tetragonal (P42/nmc) HfO2 with uncompensated O vacancies on 3.12% of the O sites (clamped to the polar phase's (111) plane at -2% biaxial strain, in its own lowest orientation, Hf32O62 cell) was studied in DFT (PBEsol) (remark: the same calculation in r2SCAN+rVV10 missed its lab check; the tetragonal cell is distorted, and is tetragonal only on average), where its energy relative to the polar o-phase (Pca2_1) film equals 26.7 meV per formula unit.
Within HSE06 on r²SCAN+rVV10 geometries, ZrO2 + 6.25 at.% Ce (cation basis), orthorhombic Pbca, antipolar (clamped to the polar phase's (111) plane at -3% biaxial strain, in its own lowest orientation, one quasi-random Zr30Ce2O64 cell) (remark: not checked against measurements) is found to have an energy relative to the polar o-phase (Pca2_1) film of -6.0 meV per formula unit.
Within HSE06 on r²SCAN+rVV10 geometries, polar orthorhombic (Pca21) HfO2 with Mg on 3.12% of the cation sites and compensating vacancies on 1.56% of the O sites (clamped to the polar phase's (001) plane at -1% biaxial strain, in its own lowest orientation, one quasi-random Hf31MgO63 cell) (remark: not checked against measurements) is found to have an energy relative to the polar o-phase (Pca2_1) film of 0.0 meV per formula unit.
tetragonal (P42/nmc) ZrO2 with Ba on 3.12% of the cation sites and compensating vacancies on 1.56% of the O sites (clamped to the polar phase's (111) plane at 0% biaxial strain, in its own lowest orientation, one quasi-random Zr31BaO63 cell) was studied in HSE06 on r²SCAN+rVV10 geometries (remark: the same calculation in r2SCAN+rVV10 missed its lab check), where its energy relative to the polar o-phase (Pca2_1) film equals 27.8 meV per formula unit.
polar orthorhombic (Pca21) HfO2 with Sr on 3.12% of the cation sites and compensating vacancies on 1.56% of the O sites (clamped to the polar phase's (001) plane at +3% biaxial strain, in its own lowest orientation, one quasi-random Hf31SrO63 cell) was studied in DFT-LDA (remark: not checked against measurements), where its energy relative to the polar o-phase (Pca2_1) film equals -25.9 meV per formula unit.
Within r2SCAN meta-GGA, Sc-substituted Pbca ZrO2 (antipolar orthorhombic), Sc/(all cations) = 6.25%, compensating O vacancy site fraction = 1.56% (clamped to the polar phase's (111) plane at 0% biaxial strain, in its own lowest orientation, one quasi-random Zr30Sc2O63 cell) (remark: not checked against measurements) is found to have an energy relative to the polar o-phase (Pca2_1) film of -6.6 meV per formula unit.
Within r²SCAN+rVV10, antipolar orthorhombic (Pbca) HfO2 with Si on 6.25% of the cation sites (clamped to the polar phase's (001) plane at -1% biaxial strain, in its own lowest orientation, one quasi-random Hf30Si2O64 cell) (remark: not checked against measurements) is found to have an energy relative to the polar o-phase (Pca2_1) film of 7.2 meV per formula unit.
Within DFT (PBEsol), tetragonal (P42/nmc) HfO2 with Ca on 3.12% of the cation sites and compensating vacancies on 1.56% of the O sites (clamped to the polar phase's (111) plane at -3% biaxial strain, in its own lowest orientation, one quasi-random Hf31CaO63 cell) (remark: the same calculation in r2SCAN+rVV10 missed its lab check; the tetragonal cell is distorted, and is tetragonal only on average) is found to have an energy relative to the polar o-phase (Pca2_1) film of -31.3 meV per formula unit.
Sr-substituted Pbca ZrO2 (antipolar orthorhombic), Sr/(all cations) = 3.12%, compensating O vacancy site fraction = 1.56% (clamped to the polar phase's (111) plane at +1% biaxial strain, in its own lowest orientation, one quasi-random Zr31SrO63 cell) was studied in DFT-LDA (remark: not checked against measurements), where its energy relative to the polar o-phase (Pca2_1) film equals -6.7 meV per formula unit.
monoclinic (P21/c) Hf0.5Zr0.5O2 with Ge on 6.25% of the cation sites (clamped to the polar phase's (001) plane at -1% biaxial strain, in its own lowest orientation, one quasi-random Hf15Zr15Ge2O64 cell) was studied in DFT (PBEsol) (remark: not checked against measurements), where its energy relative to the polar o-phase (Pca2_1) film equals -41.1 meV per formula unit.
Within DFT (PBEsol), Ga-substituted Pbca Hf0.5Zr0.5O2 (antipolar orthorhombic), Ga/(all cations) = 6.25%, compensating O vacancy site fraction = 1.56% (clamped to the polar phase's (001) plane at 0% biaxial strain, in its own lowest orientation, one quasi-random Hf15Zr15Ga2O63 cell) (remark: not checked against measurements) is found to have an energy relative to the polar o-phase (Pca2_1) film of -1.0 meV per formula unit.
P21/c HfO2 with 6.25% of the cations replaced by Al, charge-balanced by O vacancies at 1.56% site concentration (clamped to the polar phase's (001) plane at -2% biaxial strain, in its own lowest orientation, one quasi-random Hf30Al2O63 cell) was studied in HSE06 on r²SCAN+rVV10 geometries (remark: not checked against measurements), where its energy relative to the polar o-phase (Pca2_1) film equals -52.4 meV per formula unit.
tetragonal (P42/nmc) ZrO2 with Ti on 6.25% of the cation sites (clamped to the polar phase's (001) plane at +1% biaxial strain, in its own lowest orientation, one quasi-random Zr30Ti2O64 cell) was studied in DFT-LDA (remark: the same calculation in r2SCAN+rVV10 missed its lab check; the tetragonal cell is distorted, and is tetragonal only on average), where its energy relative to the polar o-phase (Pca2_1) film equals 19.2 meV per formula unit.
tetragonal (P42/nmc) HfO2 with Ti on 6.25% of the cation sites (clamped to the polar phase's (001) plane at -2% biaxial strain, in its own lowest orientation, one quasi-random Hf30Ti2O64 cell) was studied in HSE06 on r²SCAN+rVV10 geometries (remark: the same calculation in r2SCAN+rVV10 missed its lab check; the tetragonal cell is distorted, and is tetragonal only on average), where its energy relative to the polar o-phase (Pca2_1) film equals 24.2 meV per formula unit.
tetragonal (P42/nmc) ZrO2 with Y on 6.25% of the cation sites and compensating vacancies on 1.56% of the O sites (clamped to the polar phase's (001) plane at 0% biaxial strain, in its own lowest orientation, one quasi-random Zr30Y2O63 cell) was studied in HSE06 on r²SCAN+rVV10 geometries (remark: the same calculation in r2SCAN+rVV10 missed its lab check), where its energy relative to the polar o-phase (Pca2_1) film equals 15.0 meV per formula unit.
Hf0.5Zr0.5O2 + 6.25 at.% Ti (cation basis), orthorhombic Pbca, antipolar (clamped to the polar phase's (001) plane at -3% biaxial strain, in its own lowest orientation, one quasi-random Hf15Zr15Ti2O64 cell) was studied in r2SCAN meta-GGA (remark: not checked against measurements), where its energy relative to the polar o-phase (Pca2_1) film equals -76.5 meV per formula unit.